First-principles data

compound  case  method  TS distance between the Al and As atoms that become bonded [Å]  TS distance between the C and In atoms that become bonded [Å]  d(Al–C) at the TS (bond cleaved) [Å]  lower bound on ν‡ (imaginary mode, absolute value) [cm^-1]
uncovered InAs(110) surface  reaction AlMe3 → AlMe2* + Me* (dissociative adsorption), 1.57 nm² simulation cell  r2SCAN+rVV10  2.42  2.23  2.81  63